hexagonal ScZn$_{2}$(10-10) surface (No. 194), film 9.0 angstroms in thickness by HSE06 => computed E$_{gap}$ 0.00 eV
hexagonal Hf$_{6}$NiSe$_{2}$(10-10) surface (No. 189), film 19.0 angstroms in thickness by r2SCAN-L => D(E) averaged from about 0.2 eV below to about 0.2 eV above E$_{F}$ 0.766 states/eV per atom
MgS2 (Pa-3) by HSE06 => computed direct gap E$_{g}$,dir 3.902 eV
cubic WAl$_{12}$ (No. 204), substitutional cadmium on the tungsten site, on 1 of 4 sublattice sites by r2SCAN+SOC (remark: doubtful: it includes the strain energy of another functional's geometry) => substitution energy 2.21 eV
orthorhombic Zr$_{5}$Ga$_{2}$Sb (No. 69), neutral gallium-on-antimony antisite defect, 32-atom supercell, elemental reference states by r2SCAN => defect formation enthalpy ΔH$_{f}$ 1.19 eV
Ba5P4 (Cmce), La substituting for Ba (14-fold site), 1 in 20 by HSE06 => computed widest gap in the density of states around E$_{F}$ 0.774 eV, computed HOMO-LUMO gap 0.615 eV, cell spin magnetic moment 1 Bohr magnetons, largest single-site spin moment (m$_{max}$) 0.271 Bohr magnetons
tetragonal WRh$_{8}$ (No. 139) by PBEsol => lowest optical phonon frequency at Γ (imaginary shown as negative) 139.2 cm⁻¹
orthorhombic MgHOF (No. 62), substitutional phosphorus on the oxygen site, on 1 of 8 sublattice sites by SevenNet-l3i5+D3(BJ) (machine-learned potential) => substitution energy 6.77 eV
orthorhombic Y$_{3}$CuPd$_{3}$Ga$_{4}$ (No. 44) by r2SCAN => heat of formation -0.78 eV per atom
rhombohedral Co$_{3}$Ga$_{3}$Ge (No. 166), neutral germanium-on-cobalt antisite defect, 28-atom supercell, elemental reference states by PET-OMat-S (machine-learned potential) => defect formation enthalpy ΔH$_{f}$ 2.28 eV
orthorhombic AgCu$_{2}$AuSn$_{2}$(010) surface (No. 63), film 12.6 angstroms in thickness by HISS => D(E) averaged from about 0.2 eV below to about 0.2 eV above E$_{F}$ 0.232 states/eV per atom
orthorhombic Cu$_{2}$GeS$_{2}$Se (No. 44) by N12 => D(E) averaged from about 0.4 eV below to about 0.4 eV above E$_{F}$ 0.099 states/eV per atom
Mg4SeTe3 (R3m), (11-20) surface, 11.2 Å film by PET-MAD-S 1.6 (machine-learned potential) => surface formation energy 0.38 J/m²
tetragonal GdMnSi (No. 129), neutral silicon vacancy, 24-atom supercell, elemental reference states by HSE06 (remark: doubtful: it includes the strain energy of another functional's geometry) => defect formation enthalpy ΔH$_{f}$ 2.42 eV
cubic AuBi(110) surface (No. 225), film 18.6 angstroms in thickness by r2SCAN => work function φ 4.50 eV
monoclinic Rb$_{2}$MnCu$_{2}$Te$_{4}$ (No. 12) by r2SCAN => heat of formation -0.63 eV per atom
orthorhombic TaWN$_{2}$ (No. 36) by HSE06 (remark: doubtful: it includes the strain energy of another functional's geometry) => heat of formation -0.66 eV per atom
monoclinic Fe$_{4}$ZnGa(010) surface (No. 12), film 6.0 angstroms in thickness by r2SCAN => net spin moment 1.78 Bohr magnetons per atom
tetragonal MoIr$_{5}$Al$_{4}$ (No. 123) by r2SCAN+D3(BJ)+SOC => D(E) averaged from about 0.2 eV below to about 0.2 eV above E$_{F}$ 0.276 states/eV per atom
trigonal Rb$_{2}$LiIrH$_{6}$(11-20) surface (No. 164), film 8.9 angstroms in thickness by HSEsol+SOC => computed direct gap E$_{g}$,dir 2.897 eV
trigonal MgZn$_{3}$S$_{2}$Te$_{2}$ (No. 156), neutral magnesium vacancy (next to 1 S and 3 Te), 48-atom supercell, elemental reference states by PBEsol => defect formation enthalpy ΔH$_{f}$ 2.40 eV
tetragonal MnNiP(100) surface (No. 129), film 8.4 angstroms in thickness by MS-B86bl => D(E) averaged from about 0.2 eV below to about 0.2 eV above E$_{F}$ 0.554 states/eV per atom, spin polarization P close to the Fermi level -11.29 %, largest single-site spin moment (m$_{max}$) 3.828 Bohr magnetons
triclinic Al$_{3}$GaP$_{2}$As$_{2}$ (No. 2) by r2SCAN+D4 => hole effective mass (harmonic mean over directions) 0.208 m_0, formation energy referenced to the P21/m phases of Ga$_{2}$PAs and Al$_{2}$PAs -6.020 meV atom⁻¹
tetragonal HgZnSe$_{2}$ (No. 122) by PBEsol => heat of formation -0.43 eV per atom